DFT results

[HSE06] CdAs2 in I4122, -3% biaxial strain in the (110) plane: ε⊥ (normal to the (110) plane) = 1.807 %
[r2SCAN] MgAg2Cu in I4/mmm, -2.4% biaxial strain in the (110) plane: ε⊥ (normal to the (110) plane) = 2.540 %